Simulation summary

Nd3FeCo8Cd6 (Cmmm)
functional: GGA-PBE
lattice parameter along the a axis: 9.181 Å
length of lattice vector b: 15.86 Å
unit cell dimension c: 4.423 Å

orthorhombic ordered Ge0.3Si0.7 (Imm2), -0.8% biaxial strain in the (001) plane
functional: GGA-PBEsol
distance from Si to its farthest first-shell neighbor: 2.387 Å
strain along the (001) plane normal: 0.628 %

tetragonal SrMnCoAs2 (I-4m2), -1.6% biaxial strain in the (001) plane
functional: MACE-MPA-0 (machine-learned potential)
V/N: 18.9 Å^3/atom

tetragonal potassium tetrafluorogallate (I-4m2)
functional: GGA-PBE
static dielectric constant ε0: 7.0